Simulation summary

compound  symmetry  theory  result  measured
CrNi2Si2V  P2_1/m, No. 11  DFT (r2SCAN)  mass per unit volume 6.28 g/cm^3; decomposition energy (negative if stable) -9 meV atom⁻¹; atomisation energy per atom 4.99 eV per atom; DOS at the Fermi level 0.40 per eV per atom  -
Mg(BH4)2  P-3m1  vdW-DF-cx  mass per unit volume 0.85 g/cm^3; decomposition energy (negative if stable) 106 meV atom⁻¹  Mg(BH4)2 (γ, Ia-3d): density = 0.55 g/cm³
Cs2O10ScTa3  Cm, No. 8  DFT (r2SCAN)  mass per unit volume 6.42 g/cm^3; atomisation energy per atom 6.66 eV per atom  -
Mg2MnH6  I4/mmm  DFT (r2SCAN)  mass per unit volume 2.68 g/cm^3; decomposition energy (negative if stable) 35 meV atom⁻¹; atomisation energy per atom 2.50 eV per atom; DOS at the Fermi level 0.23 per eV per atom  -
KCuO  I4/mmm  DFT (r2SCAN)  mass per unit volume 3.36 g/cm^3; decomposition energy (negative if stable) -60 meV atom⁻¹; atomisation energy per atom 3.62 eV per atom  KCuO (KAgO type, I-4m2): density = 3.27 g/cm³ (directly measured density)
MoV2Zn  Fm-3m, No. 225  DFT (r2SCAN)  mass per unit volume 7.67 g/cm^3; atomisation energy per atom 4.17 eV per atom; DOS at the Fermi level 0.034 per eV per atom  -
BiNi2Y5  I4/mcm, No. 140  DFT (r2SCAN)  mass per unit volume 6.39 g/cm^3; atomisation energy per atom 4.50 eV per atom; DOS at the Fermi level 0.85 per eV per atom  -
MgNZr2  Cmcm, No. 63  r2SCAN+rVV10  mass per unit volume 5.27 g/cm^3; atomisation energy per atom 5.65 eV per atom; DOS at the Fermi level 0.486 per eV per atom  -
F5LiNRe  P-1, No. 2  DFT (r2SCAN)  mass per unit volume 4.48 g/cm^3; atomisation energy per atom 4.55 eV per atom  -
F4MnNa4O  Cm, No. 8  r2SCAN+U  mass per unit volume 3.29 g/cm^3; decomposition energy (negative if stable) 37 meV atom⁻¹  -
Ca2MnMoO6  P-1  r2SCAN+U  mass per unit volume 4.60 g/cm^3; decomposition energy (negative if stable) 19 meV atom⁻¹  -
Rb2OsO2Br4  I4/mmm  r2SCAN+rVV10  mass per unit volume 4.67 g/cm^3; decomposition energy (negative if stable) 31 meV atom⁻¹; atomisation energy per atom 3.69 eV per atom  -